First-principles data

Q: What does DFT (r2SCAN) give for the recoil ejection of SiHCl2 from the surface of Si(111), with one H on each top Si atom, then modified (added HCl: 5.2 per nm²) (kick along the outward normal to the group SiHCl2 as a whole, which has 1 Si-Si bond to the surface and whose Si lies 2.82 Å below the highest atom, 1.15 nm² cell at 0 K) (remark: this method missed its lab check on differences between elements' cohesive energies)?
A: The unrelaxed removal energy of neutral SiHCl2 (all atoms fixed) is 2.94 eV.

Task: estimate the r²SCAN+rVV10 on r²SCAN geometries result for the recoil ejection of Br from the surface of Br/Mo(110) at a coverage of 7.2 atoms/nm² (T = 0 K, cell area A = 0.84 nm², outward recoil ⊥ surface, outermost Br bound to 3 substrate Mo atoms) (remark: the same calculation in r2SCAN missed its lab check on differences between elements' cohesive energies).
Answer: energy cost of removing a neutral bromine atom with all atomic positions fixed 4.00 eV

Task: estimate the r²SCAN+rVV10 on r²SCAN geometries result for the recoil ejection of HfF2 from the surface of amorphous HfO2 with 6.7 OH per 100 Å², then with 3.3 OH per 100 Å² replaced by F (HfF2 with its shared ligands kicked outward normal to the surface, its Hf bonded to 4 surface O atoms and its F atoms making 1 bonds to surface Hf, Hf 1.91 Å under the uppermost atom, 1.19 nm², 0 K) (remark: not checked against measurements; a learned potential made the glass).
Answer: unrelaxed removal energy of neutral HfF2 (all atoms fixed) 17.11 eV

Q: What does r²SCAN+rVV10 on r²SCAN geometries give for the recoil ejection of Si from the surface of bare Si0.5Ge0.5(100)-p(2×2) with asymmetric dimers (outward normal recoil of Si (2 Si-Si, 1 Si-Ge surface bonds, depth 0.94 Å below the top atom), cell area 1.22 nm², 0 K) (remark: not checked against measurements)?
A: The energy cost of removing a neutral silicon atom with all atomic positions fixed is 6.43 eV.

Task: estimate the DFT (r2SCAN) result for the recoil ejection of SiF2 from the surface of α-cristobalite SiO2(101) with 4.9 F per nm², then modified (O replaced by 2 F: 0.6 per nm²) (SiF2 launched as a whole along the outward normal, its Si having 2 bonds to surface O and lying 1.00 Å below the outermost atom, 1.63 nm² surface cell, T = 0 K) (remark: not checked against measurements).
Answer: unrelaxed removal energy of neutral SiF2 (all atoms fixed) 10.56 eV

Task: estimate the PBEsol on r²SCAN geometries result for the recoil ejection of Al from the surface of initially bare Al(110), then modified (added Cl: 4.4 per nm²) (kick along the outward normal to the Al atom, which has 7 Al-Al and 2 Al-Cl bonds to the surface and lies 2.12 Å below the highest atom, 0.90 nm² cell at 0 K) (remark: the same calculation in r2SCAN missed its lab check on differences between elements' cohesive energies).
Answer: energy cost of removing a neutral aluminum atom with all atomic positions fixed 4.46 eV

Q: What does r²SCAN+rVV10 on r²SCAN geometries give for the recoil ejection of TiO from the surface of bare TiN(100) modified by O replacing N (5.6 per square nanometre) (kick along the outward surface normal applied to TiO as a unit, bridging ligands included, 3 Ti-N, 1 Ti-O and 4 O-Ti surface bonds, Ti 0.27 Å beneath the topmost atom, 0.71 nm² supercell, T = 0 K) (remark: not checked against measurements)?
A: The unrelaxed removal energy of neutral TiO (all atoms fixed) is 12.13 eV.

Q: What does r²SCAN+rVV10 on r²SCAN geometries give for the recoil ejection of Ni from the surface of bare Ni(110) (kick along the outward normal to the Ni atom, which has 7 Ni-Ni bonds to the surface and is outermost, 0.68 nm² cell at 0 K) (remark: the same calculation in r2SCAN missed its lab check on differences between elements' cohesive energies)?
A: The energy cost of removing a neutral nickel atom with all atomic positions fixed is 5.42 eV.

Task: estimate the PBEsol on r²SCAN geometries result for the recoil ejection of Zr from the surface of fluorinated monoclinic ZrO2(001) surface with 7.5 bridging fluorine atoms per square nanometre (outward normal recoil of Zr (4 Zr-O, 2 Zr-F surface bonds, depth 1.14 Å below the top atom), cell area 1.07 nm², 0 K) (remark: not checked against measurements; the free atom's calculated spin isn't the real one's).
Answer: energy cost of removing a neutral zirconium atom with all atomic positions fixed 24.93 eV

Q: What does DFT (r2SCAN) give for the recoil ejection of Cl from the surface of Cl/Cu(110) at a coverage of 5.6 atoms/nm² (T = 0 K, cell area A = 0.72 nm², outward recoil ⊥ surface, outermost Cl bound to 2 substrate Cu atoms) (remark: this method missed its lab check on differences between elements' cohesive energies)?
A: The energy cost of removing a neutral chlorine atom with all atomic positions fixed is 3.67 eV.

Task: estimate the RPBE on r²SCAN geometries result for the recoil ejection of MgF from the surface of bare MgO(100) modified by 2:1 F-for-O replacement (8.5/nm²) (kick along the outward normal to the group MgF as a whole with ligands that it shared with its neighbours, which has 3 Mg-F, 1 Mg-O and 1 F-Mg bonds to the surface and whose Mg is outermost, 1.41 nm² cell at 0 K) (remark: not checked against measurements).
Answer: unrelaxed removal energy of neutral MgF (all atoms fixed) 8.58 eV

Task: estimate the PBEsol on r²SCAN geometries result for the recoil ejection of Zn from the surface of bare zinc-blende ZnS(110) (kick along the outward normal to the Zn atom, which has 3 Zn-S bonds to the surface and lies 0.56 Å below the highest atom, 1.22 nm² cell at 0 K) (remark: not checked against measurements).
Answer: energy cost of removing a neutral zinc atom with all atomic positions fixed 5.36 eV

Task: estimate the RPBE on r²SCAN geometries result for the recoil ejection of GaCl3 from the surface of initially clean GaAs(110) surface with Cl added to a coverage of 8.9 × 10¹⁴ cm⁻² (whole GaCl3 group kicked along the outward surface normal, 1 Ga–Cl bond to the surface, group's Ga atom 1.78 Å below the topmost atom, 1.35 nm² cell, 0 K) (remark: not checked against measurements).
Answer: unrelaxed removal energy of neutral GaCl3 (all atoms fixed) 0.29 eV

Q: What does RPBE on r²SCAN geometries give for the recoil ejection of W from the surface of clean W(211) surface (W at the very top of the surface launched straight out along the normal, 8×W-W bonds, A = 0.98 nm², T = 0 K) (remark: the same calculation in r2SCAN missed its lab check on differences between elements' cohesive energies; the free atom's calculated spin isn't the real one's)?
A: The energy cost of removing a neutral tungsten atom with all atomic positions fixed is 9.02 eV.

Q: What does RPBE on r²SCAN geometries give for the recoil ejection of Zn from the surface of rearranged form of fluorinated wurtzite ZnO(10-10), with F (kick along the outward normal to the Zn atom, which has 4 Zn-F and 1 Zn-O bonds to the surface and lies 1.34 Å below the highest atom, 1.34 nm² cell at 0 K) (remark: not checked against measurements)?
A: The energy cost of removing a neutral zinc atom with all atomic positions fixed is 6.78 eV.

Q: What does HSE06 on r²SCAN geometries give for the recoil ejection of Zn from the surface of OH-bearing amorphous InGaZnO4, rearranged (Zn recoil perpendicular to and away from the surface, site 1.66 Å below the outermost atom, 4 Zn–O surface bonds, cell area 1.16 nm², 0 K) (remark: not checked against measurements; a learned potential made the glass)?
A: The energy cost of removing a neutral zinc atom with all atomic positions fixed is 8.38 eV.

Q: What does PBEsol on r²SCAN geometries give for the recoil ejection of Ge from the surface of bare Ge(111), with adatoms and rest atoms (2×2) (Ge at the very top of the surface launched straight out along the normal, 4×Ge-Ge bonds, A = 1.66 nm², T = 0 K) (remark: the same calculation in r2SCAN missed its lab check on differences between elements' cohesive energies)?
A: The energy cost of removing a neutral germanium atom with all atomic positions fixed is 5.32 eV.

Q: What does PBEsol on r²SCAN geometries give for the recoil ejection of AlF2 from the surface of rearranged form of amorphous Al2O3 with OH, then modified (added HF: 7.2 per nm²) (kick along the outward normal to the group AlF2 as a whole, which has 1 Al-O and 2 Al-F bonds to the surface and whose Al lies 1.99 Å below the highest atom, 1.11 nm² cell at 0 K) (remark: not checked against measurements; a learned potential made the glass)?
A: The unrelaxed removal energy of neutral AlF2 (all atoms fixed) is 9.20 eV.

Q: What does r²SCAN+rVV10 on r²SCAN geometries give for the recoil ejection of Br from the surface of β-Si3N4(0001) with 6.0 NH2 and 6.0 NH per nm², then modified (NH2 replaced by Br: 0.7 per nm²) (Br bonded to 1 surface Si atom and 0.28 Å lower than the highest atom, initial velocity along the outward normal, 1.50 nm² supercell, T = 0 K) (remark: not checked against measurements)?
A: The energy cost of removing a neutral bromine atom with all atomic positions fixed is 4.52 eV.

Task: estimate the PBEsol on r²SCAN geometries result for the recoil ejection of O from the surface of pristine (110) facet of IrO2 (T = 0 K, cell area A = 1.20 nm², outward recoil ⊥ surface, outermost O bound to 2 substrate Ir atoms) (remark: not checked against measurements).
Answer: energy cost of removing a neutral oxygen atom with all atomic positions fixed 6.30 eV

Task: estimate the r²SCAN+rVV10 on r²SCAN geometries result for the recoil ejection of Ru from the surface of clean Ru(10-10) surface (Ru recoil launched 50° from the outward surface normal at a random unobstructed azimuth, the Ru being outermost with 8 Ru-Ru bonds to the surface, 0.92 nm² simulation cell, 0 K) (remark: the same calculation in r2SCAN missed its lab check on differences between elements' cohesive energies; r2SCAN probably overstates the slab's magnetism).
Answer: energy cost of removing a neutral ruthenium atom with all atomic positions fixed 8.08 eV

Q: What does RPBE on r²SCAN geometries give for the recoil ejection of O from the surface of bare (110) surface of rutile SnO2 (highest-lying O (2 O-Sn bonds to the surface) kicked 25° from the outward normal at a random open azimuth, 1.29 nm² in-plane cell, 0 K) (remark: not checked against measurements; not converged with the k-mesh)?
A: The energy cost of removing a neutral oxygen atom with all atomic positions fixed is 4.88 eV.

Task: estimate the DFT (r2SCAN) result for the recoil ejection of Cl from the surface of initially bare cubic TaN(100), then modified (N replaced by 3 Cl: 1.3 per nm²) (momentum imparted along the outward normal to the topmost atom, Cl, held to the surface by 1 Cl-Ta bond, 0.77 nm² surface cell at 0 K) (remark: not checked against measurements; r2SCAN probably overstates the slab's magnetism).
Answer: energy cost of removing a neutral chlorine atom with all atomic positions fixed 4.57 eV